Calculated properties

Mg2 Sb2 Y1 (space group #164) | r2SCAN+rVV10 | electric field gradient Vzz at Sb -0.87 ×10²¹ V/m² | antimony electric field gradient (EFG) asymmetry parameter 0.00 | Sb quadrupolar coupling constant CQ (absolute value) 11.4 MHz | highest NQR transition frequency for Sb 3.42 MHz
As4 Fe1 La2 Pt3 (space group #115) | r²SCAN | electric field gradient Vzz at La -1.02 ×10²¹ V/m² | lanthanum electric field gradient (EFG) asymmetry parameter 0.71 | La quadrupolar coupling constant CQ (absolute value) 5.06 MHz | highest NQR transition frequency for La 1.03 MHz | electric field gradient Vzz at Fe -0.10 ×10²¹ V/m² | iron electric field gradient (EFG) asymmetry parameter 0.77
Cs4KHg3F12 (space group Im-3m) | r²SCAN | electric field gradient Vzz at Cs 2.43 ×10²¹ V/m² | cesium electric field gradient (EFG) asymmetry parameter 0.00 | Cs quadrupolar coupling constant CQ (absolute value) 0.201 MHz | highest NQR transition frequency for Cs 0.043 MHz | electric field gradient Vzz at K 0.00 ×10²¹ V/m²
Cl1 Li20 P3 S23 Si3 (space group #6) | r²SCAN | electric field gradient Vzz at Cl 12.8 ×10²¹ V/m² | chlorine electric field gradient (EFG) asymmetry parameter 0.21 | Cl quadrupolar coupling constant CQ (absolute value) 25.4 MHz | highest NQR transition frequency for Cl 12.8 MHz
YZr3F15 (space group C2/c) | r²SCAN | electric field gradient Vzz at Y -2.89 ×10²¹ V/m² | yttrium electric field gradient (EFG) asymmetry parameter 0.41
Ag2 Br2 Cs1 F1 (space group #11) | r2SCAN+rVV10 | electric field gradient Vzz at F -6.61 ×10²¹ V/m² | fluorine electric field gradient (EFG) asymmetry parameter 0.15
Ni3 Se2 Te4 (space group #12) | r²SCAN | electric field gradient Vzz at Se 16.5 ×10²¹ V/m² | selenium electric field gradient (EFG) asymmetry parameter 0.59
Ag2 Cd1 S2 Se2 Si1 (space group #42) | r²SCAN | electric field gradient Vzz at Se 24.3 ×10²¹ V/m² | selenium electric field gradient (EFG) asymmetry parameter 0.75 | electric field gradient Vzz at S 10.1 ×10²¹ V/m² | sulfur electric field gradient (EFG) asymmetry parameter 0.26 | S quadrupolar coupling constant CQ (absolute value) 16.9 MHz | highest NQR transition frequency for S 8.56 MHz
Mg2 S3 Sr1 (space group #164) | r²SCAN | electric field gradient Vzz at Sr -3.72 ×10²¹ V/m² | strontium electric field gradient (EFG) asymmetry parameter 0.00 | Sr quadrupolar coupling constant CQ (absolute value) 27.4 MHz | highest NQR transition frequency for Sr 4.57 MHz | electric field gradient Vzz at Mg 0.23 ×10²¹ V/m² | magnesium electric field gradient (EFG) asymmetry parameter 0.00
Ni4 Pt1 V1 (space group #216) | r²SCAN | electric field gradient Vzz at V 0.00 ×10²¹ V/m² | electric field gradient Vzz at Ni -0.81 ×10²¹ V/m² | nickel electric field gradient (EFG) asymmetry parameter 0.00 | Ni quadrupolar coupling constant CQ (absolute value) 3.16 MHz | highest NQR transition frequency for Ni 1.58 MHz | electric field gradient Vzz at Pt 0.00 ×10²¹ V/m²
P1 Te1 Y1 (space group #62) | r²SCAN | electric field gradient Vzz at P -12.1 ×10²¹ V/m² | phosphorus electric field gradient (EFG) asymmetry parameter 0.60
Ag1 Al3 Cu4 (space group #51) | r²SCAN | electric field gradient Vzz at Ag -1.28 ×10²¹ V/m² | silver electric field gradient (EFG) asymmetry parameter 0.53